Relaxed structures from a DFT study of Re on In's site in In3AlAs4 (P-43m)

They can include metastable forms and reference structures, such as a clean host or a free molecule. Learned potentials proposed many of the starting structures, and made any amorphous part.

A periodic cell (Al6As24In17Re, charge +4), relaxed in DD-RSH-CAM with forces of up to 0.17 eV/Å left:
48
Lattice="-5.9727 -5.9727 5.9727 -5.9727 5.9727 5.9727 -5.9727 0 -11.9455" pbc="T T T"
As -7.413 -1.438 -10.496
As -7.244 1.567 -7.533
As -10.498 -1.414 -7.393
In -8.929 -2.961 -5.978
Al -11.891 -0.008 -5.959
Al -5.866 0.018 -6
In -8.982 3.021 -5.972
As -7.33 -1.395 -4.597
As -4.541 1.481 -4.552
As -10.489 1.415 -4.55
As -10.679 -4.393 -4.403
As -13.217 -1.539 -4.415
Re -11.95 -2.967 -2.979
In -8.921 -0.035 -3.04
In -2.981 0.028 -2.98
In -11.937 2.975 -2.996
In -5.986 2.976 -2.951
In -14.974 -0.031 -2.933
As -10.666 -1.538 -1.553
As -10.5 4.534 -1.455
As -4.536 -1.416 -1.44
As -13.386 1.421 -1.428
As -7.422 1.388 -1.434
In -8.92 -3.021 -0.029
Al -11.995 -0.014 -0.013
Al -5.977 -0.009 -0.012
Al -0.102 0.03 0.033
In -8.943 2.975 -0.007
As -13.386 -1.416 1.43
As -7.399 -1.428 1.403
As -10.495 1.375 1.374
As -7.409 4.553 1.44
As -4.599 1.444 1.452
In -3.01 0.009 2.93
In -11.876 2.964 2.941
In -5.949 -2.989 2.95
In -14.902 0.015 3.041
In -8.957 -0.038 2.991
In -6.033 2.968 3.032
As -7.395 -4.483 4.55
As -13.313 1.445 4.522
As -10.52 -1.428 4.57
As -7.415 1.38 4.595
As -4.616 4.588 4.602
In -9 -3.02 5.999
Al -11.946 -0.01 5.986
In -8.974 2.977 5.973
As -10.492 1.391 7.401

A periodic cell (Al6As24In17Re, charge -2, net moment 2 μB), relaxed in DD-RSH-CAM with forces of up to 0.11 eV/Å left:
48
Lattice="-5.9727 -5.9727 5.9727 -5.9727 5.9727 5.9727 -5.9727 0 -11.9455" pbc="T T T"
As -7.382 -1.415 -10.518
In -8.87 0.042 -8.887
As -10.517 -1.398 -7.397
As -7.23 1.519 -7.444
Al -6.004 -0.003 -5.957
In -8.881 2.937 -5.995
In -9.02 -3.027 -5.94
As -10.508 1.438 -4.551
As -13.219 -1.47 -4.452
As -7.439 -1.435 -4.532
As -4.525 1.417 -4.54
As -10.628 -4.448 -4.442
Re -12.011 -3.026 -3.03
In -5.997 -2.995 -2.992
In -14.862 -0.028 -3.022
In -2.964 0.009 -2.973
In -11.942 2.977 -2.98
In -5.968 2.975 -2.987
In -9.065 -0.081 -2.944
As -10.752 -1.582 -1.582
As -16.433 -1.428 -1.424
As -4.55 -1.427 -1.429
As -13.38 1.437 -1.411
As -7.42 1.396 -1.445
As -10.519 4.551 -1.418
In -9.052 -2.94 -0.09
Al -17.847 0.018 0.023
Al -11.937 -0.044 -0.048
Al -5.968 0.018 0.014
In -8.955 2.979 -0.011
As -13.361 -1.422 1.44
As -7.435 -1.43 1.396
As -10.527 1.42 1.415
As -4.496 1.42 1.435
As -7.386 4.542 1.426
In -14.983 0.023 2.935
In -5.973 -2.954 2.98
In -8.963 0.011 2.984
In -5.925 3 2.984
As -13.402 1.421 4.541
As -7.396 1.453 4.526
As -7.372 -4.537 4.557
As -10.502 -1.435 4.567
In -8.876 -2.939 6.034
Al -11.947 0.024 5.966
Al -5.993 0.011 5.991
In -8.954 2.996 5.985
As -10.517 1.435 7.413

A periodic cell (Al6As24In17Re, charge -4, net moment 2 μB), relaxed in DD-RSH-CAM:
48
Lattice="-5.9727 -5.9727 5.9727 -5.9727 5.9727 5.9727 -5.9727 0 -11.9455" pbc="T T T"
In -8.898 -0.005 -8.888
As -10.524 -1.438 -7.382
As -7.276 1.416 -7.423
In -8.858 2.938 -6.035
In -9.071 -3.132 -5.909
Al -6.03 -0.07 -5.926
As -10.47 1.422 -4.565
As -4.548 1.407 -4.575
As -13.195 -1.47 -4.525
As -7.492 -1.483 -4.522
As -13.357 4.541 -4.549
As -10.801 -4.361 -4.36
Re -12.218 -3.033 -2.999
In -6.039 -3.018 -2.986
In -14.82 -0.049 -3.049
In -3.002 -0.002 -2.997
In -11.925 2.944 -2.989
In -9.084 -0.113 -2.882
As -10.815 -1.681 -1.662
As -7.392 1.428 -1.459
As -16.426 -1.412 -1.433
As -4.581 -1.429 -1.433
As -13.353 1.404 -1.414
As -10.518 4.556 -1.436
In -9.068 -2.91 -0.129
Al -11.881 -0.087 -0.092
Al -17.842 0.029 0.035
Al -5.973 0.041 0.02
In -8.961 2.978 -0.026
As -13.356 -1.419 1.404
As -7.436 -1.411 1.4
As -10.536 1.423 1.414
As -4.481 1.424 1.434
As -7.387 4.55 1.409
In -15.032 0.06 2.846
In -11.929 -2.972 2.96
In -5.996 -2.954 2.984
In -8.956 0.038 2.984
In -5.91 3.02 2.966
As -7.39 -4.581 4.533
As -13.433 1.388 4.539
As -7.391 1.492 4.512
As -10.488 -1.429 4.556
Al -11.938 0.026 5.943
In -8.847 -2.95 6.021
Al -5.967 0.035 5.958
In -8.975 3.003 5.983
As -10.526 1.429 7.422

A periodic cell (Al6As24In17Re, charge -3, net moment 3 μB), relaxed in DD-RSH-CAM:
48
Lattice="-5.9727 -5.9727 5.9727 -5.9727 5.9727 5.9727 -5.9727 0 -11.9455" pbc="T T T"
In -8.912 0.02 -8.877
As -7.249 1.515 -7.523
As -10.533 -1.43 -7.381
Al -6.037 -0.005 -6
In -8.894 2.906 -6.046
In -9.044 -3.064 -5.917
Al -11.979 -0.027 -5.935
As -10.511 1.421 -4.562
As -4.553 1.405 -4.572
As -7.454 -1.441 -4.547
As -10.692 -4.456 -4.439
As -13.226 -1.542 -4.444
Re -11.963 -2.995 -3.003
In -6.026 -2.991 -2.99
In -14.864 -0.06 -3.046
In -2.999 -0.003 -2.996
In -11.954 2.957 -2.994
In -9.047 -0.068 -2.939
As -10.698 -1.553 -1.556
As -7.403 1.421 -1.457
As -16.457 -1.442 -1.441
As -4.569 -1.432 -1.429
As -13.395 1.423 -1.422
As -10.529 4.547 -1.442
In -9.043 -2.935 -0.08
Al -11.926 -0.03 -0.053
Al -17.876 -0.008 0.014
Al -5.983 0.019 0.013
In -8.969 2.981 -0.026
As -13.379 -1.433 1.389
As -7.425 -1.433 1.414
As -1.439 -1.428 1.429
As -10.537 1.438 1.425
As -4.506 1.409 1.424
As -7.398 4.539 1.414
In -15 0.021 2.887
In -11.948 -2.979 2.951
In -5.99 -2.979 3.001
In -8.969 0.016 2.98
In -5.937 2.982 2.969
As -10.518 -1.433 4.544
As -13.429 1.41 4.529
As -7.395 1.439 4.531
As -7.409 -4.573 4.55
Al -11.959 0.02 5.945
In -8.892 -2.94 6.024
In -8.968 2.98 5.978
As -10.535 1.422 7.409

A periodic cell (Al6As24In17Re, charge -1, net moment 1 μB), relaxed in DD-RSH-CAM:
48
Lattice="-5.9727 -5.9727 5.9727 -5.9727 5.9727 5.9727 -5.9727 0 -11.9455" pbc="T T T"
As -7.382 -1.414 -10.511
In -8.89 0.056 -8.922
As -10.492 -1.404 -7.416
As -7.308 1.576 -7.439
Al -11.921 -5.937 -5.959
In -8.957 -3 -5.996
Al -5.982 0.045 -5.973
Al -11.935 -0.058 -5.921
In -8.941 2.967 -5.934
As -7.409 -1.416 -4.562
As -10.583 -4.414 -4.501
As -10.515 1.409 -4.522
As -4.532 1.433 -4.52
As -13.193 -1.601 -4.403
Re -11.92 -3.079 -2.982
In -14.848 -0.086 -3.002
In -9.021 -0.088 -2.953
In -2.975 -0.012 -2.979
In -11.935 2.984 -2.974
In -5.973 2.988 -2.963
As -10.685 -1.591 -1.539
As -16.46 -1.421 -1.393
As -4.543 -1.443 -1.421
As -13.356 1.409 -1.427
As -7.423 1.395 -1.441
As -10.517 4.563 -1.412
In -9.003 -2.972 -0.038
Al -11.937 -0.05 -0.021
Al -5.971 0.004 0.008
In -8.951 2.982 -0.003
As -7.412 -1.44 1.415
As -10.512 1.407 1.419
As -4.526 1.421 1.435
As -7.379 4.525 1.443
As -13.38 -1.408 1.463
In -5.949 -2.984 2.98
In -8.948 -0.002 2.997
In -14.976 0.052 2.971
In -11.956 2.981 2.969
In -5.937 2.976 3.024
As -7.392 -4.539 4.537
As -10.489 -1.437 4.578
As -13.371 1.424 4.557
As -7.38 1.4 4.579
In -8.896 -2.973 6.027
Al -11.93 0.005 5.987
In -8.945 2.98 5.992
As -10.474 1.397 7.432

A periodic cell (Al6As24In17Re, net moment 2 μB), relaxed in DD-RSH-CAM with forces of up to 0.14 eV/Å left:
48
Lattice="-5.9727 -5.9727 5.9727 -5.9727 5.9727 5.9727 -5.9727 0 -11.9455" pbc="T T T"
In -8.863 0.075 -8.952
As -7.259 1.602 -7.475
As -10.465 -1.394 -7.436
As -10.497 4.521 -7.394
In -8.959 -2.981 -5.996
Al -5.98 0.057 -5.974
In -8.934 2.977 -5.951
Al -11.912 -0.059 -5.94
As -10.625 -4.464 -4.556
As -7.411 -1.411 -4.559
As -10.502 1.409 -4.533
As -4.551 1.436 -4.506
As -13.351 4.55 -4.55
As -13.193 -1.605 -4.432
Re -11.822 -3.015 -2.977
In -5.974 -2.976 -2.99
In -14.849 -0.098 -2.989
In -9.026 -0.086 -2.959
In -2.978 -0.014 -2.984
In -11.934 2.986 -2.98
In -5.995 2.984 -2.944
As -10.683 -1.518 -1.419
As -4.533 -1.441 -1.416
As -13.369 1.413 -1.423
As -7.438 1.379 -1.429
As -10.531 4.558 -1.403
In -8.982 -3 0.005
Al -5.969 -0.009 0.003
In -8.957 2.981 -0.001
Al -11.976 0 0.052
As -7.402 -1.438 1.425
As -10.51 1.424 1.445
As -4.53 1.414 1.428
As -7.387 4.522 1.44
As -13.409 -1.408 1.489
In -5.924 -2.987 2.967
In -8.952 -0.013 3.004
In -15.006 0.06 2.993
In -5.958 2.953 3.006
As -7.383 -4.536 4.516
As -13.377 1.432 4.548
As -10.499 -1.441 4.581
As -7.38 1.385 4.584
In -8.91 -3.004 6.002
Al -11.94 -0.002 5.987
In -8.945 2.968 5.991
As -10.464 1.374 7.425
Al -11.941 -0.001 11.909

A periodic cell (Al6As24In17Re), relaxed in DD-RSH-CAM with forces of up to 0.10 eV/Å left:
48
Lattice="-5.9727 -5.9727 5.9727 -5.9727 5.9727 5.9727 -5.9727 0 -11.9455" pbc="T T T"
In -8.906 0.025 -8.961
As -7.283 1.553 -7.52
As -10.485 -1.413 -7.41
Al -5.955 0.043 -5.998
In -8.918 2.988 -5.977
Al -11.938 -5.929 -5.928
In -8.971 -2.985 -5.949
Al -11.91 -0.039 -5.93
As -7.387 -1.403 -4.567
As -10.487 1.428 -4.539
As -4.542 1.431 -4.516
As -13.361 4.534 -4.548
As -10.614 -4.415 -4.409
As -13.234 -1.566 -4.414
Re -11.929 -2.991 -2.976
In -8.984 -0.052 -2.979
In -14.883 -0.049 -2.978
In -2.978 -0.014 -2.973
In -11.937 2.983 -2.978
In -5.986 2.982 -2.957
As -10.635 -1.565 -1.539
As -4.542 -1.451 -1.423
As -16.476 -1.402 -1.384
As -13.381 1.427 -1.411
As -7.422 1.393 -1.424
As -10.509 4.536 -1.41
In -8.983 -3.001 -0.019
Al -11.955 -0.04 -0.023
Al -5.969 -0.011 0.007
In -8.956 2.965 0.015
As -7.41 -1.449 1.415
As -10.518 1.386 1.421
As -4.535 1.425 1.435
As -7.391 4.521 1.449
As -13.385 -1.407 1.461
In -5.94 -2.989 2.975
In -14.964 0.035 3.007
In -8.949 -0.021 2.996
In -11.95 2.977 2.969
In -5.949 2.979 3.024
As -7.381 -4.542 4.537
As -10.493 -1.447 4.572
As -13.357 1.421 4.562
As -7.376 1.385 4.57
In -8.913 -2.998 6.003
Al -11.932 -0.015 5.992
In -8.943 2.963 5.973
As -10.479 1.398 7.415

A periodic cell (Al6As24In17Re, charge +1, net moment 3 μB), relaxed in DD-RSH-CAM:
48
Lattice="-5.9727 -5.9727 5.9727 -5.9727 5.9727 5.9727 -5.9727 0 -11.9455" pbc="T T T"
In -8.868 0.076 -8.997
As -7.272 1.592 -7.436
As -10.501 4.534 -7.397
In -8.942 -2.965 -6.032
Al -11.88 -0.026 -5.994
Al -5.937 0.033 -5.958
In -8.958 3.007 -5.928
As -10.64 -4.421 -4.565
As -7.405 -1.416 -4.575
As -13.349 4.548 -4.564
As -13.204 -1.585 -4.504
As -10.504 1.406 -4.536
As -4.549 1.449 -4.508
Re -11.892 -3.01 -2.99
In -14.862 -0.086 -2.99
In -9.014 -0.088 -2.983
In -2.98 -0.017 -2.995
In -11.936 2.99 -2.992
In -6.006 2.985 -2.948
As -10.689 -1.542 -1.429
As -4.533 -1.44 -1.432
As -13.366 1.41 -1.44
As -7.446 1.373 -1.44
As -10.526 4.555 -1.423
In -8.96 -3.012 0.012
Al -11.995 0.003 0.049
Al -5.968 -0.01 -0.012
In -8.954 2.979 -0.011
As -7.399 -1.428 1.414
As -10.507 1.417 1.421
As -4.541 1.428 1.419
As -7.393 4.525 1.427
As -13.42 -1.393 1.491
In -5.921 -2.986 2.94
In -8.953 -0.012 2.988
In -15.004 0.078 3.007
In -11.937 2.993 2.965
In -5.968 2.967 2.998
As -7.38 -4.527 4.491
As -4.481 -1.39 4.48
As -13.364 1.44 4.539
As -10.506 -1.432 4.559
As -7.388 1.393 4.566
Al -5.995 -5.968 5.919
In -8.941 -3.023 5.951
Al -11.942 -0.006 5.978
In -8.951 2.973 5.972
As -10.458 1.372 7.406

A periodic cell (Al6As24In17Re, charge +1, net moment 1 μB), relaxed in DD-RSH-CAM with forces of up to 0.11 eV/Å left:
48
Lattice="-5.9727 -5.9727 5.9727 -5.9727 5.9727 5.9727 -5.9727 0 -11.9455" pbc="T T T"
As -7.282 1.556 -7.534
As -10.485 -1.414 -7.424
In -8.954 -2.961 -5.97
Al -11.898 -0.025 -5.96
Al -5.929 0.044 -6.01
In -8.944 3.014 -5.982
Al -11.971 -5.927 -5.944
As -7.368 -1.4 -4.586
As -10.485 1.424 -4.551
As -4.547 1.448 -4.53
As -10.625 -4.41 -4.418
As -13.234 -1.558 -4.433
Re -11.935 -2.983 -2.986
In -14.911 -0.041 -2.969
In -8.962 -0.047 -3.013
In -2.979 -0.004 -2.989
In -11.937 2.987 -2.992
In -5.991 2.985 -2.96
As -10.643 -1.557 -1.547
As -16.503 -1.398 -1.394
As -4.535 -1.443 -1.44
As -13.385 1.427 -1.426
As -7.429 1.392 -1.436
As -10.506 4.534 -1.426
In -8.962 -3.019 -0.021
Al -11.974 -0.026 -0.019
Al -5.97 -0.014 -0.016
In -8.954 2.966 0.007
As -7.408 -1.44 1.398
As -10.515 1.386 1.406
As -4.557 1.43 1.425
As -7.398 4.529 1.436
As -13.39 -1.408 1.45
In -2.953 0.023 2.943
In -5.937 -2.987 2.951
In -14.95 0.032 3.02
In -8.95 -0.021 2.981
In -11.931 2.981 2.953
In -5.971 2.983 3.012
As -7.382 -4.524 4.521
As -13.342 1.428 4.541
As -10.497 -1.436 4.562
As -7.383 1.384 4.559
In -8.942 -3.016 5.977
Al -11.935 -0.016 5.985
In -8.948 2.965 5.954
As -10.475 1.396 7.397
As -7.395 4.532 7.388
